Calculated properties

tetragonal CdSiAs2(110) covered by tetragonal MgSiAs2(110), coincidence cell 2 by r²SCAN+rVV10 -> work of separation 0.95 J/m², shortest distance across 2.34 Å, interface dipole -0.12 eV
Ru3Si/amorphous ZrO2 stack by DFT-r2SCAN (remark: a learned potential made the glass) -> work function of the parted electrode 4.471 eV, unrelaxed work of separation 1.990 J/m²
cubic Bi12SiO20(100) covered by orthorhombic Ti3B4(001) by r²SCAN+rVV10 (remark: this method failed a lab check: work of separation) -> work of separation 2.95 J/m²
P-1 HfZrO4(110) [baddeleyite (110)] on I41/amd ScPO4(110) by r²SCAN+rVV10 with HSE06 band edges -> valence offset (film less substrate) 0.94 eV, conduction offset (film less substrate) -0.40 eV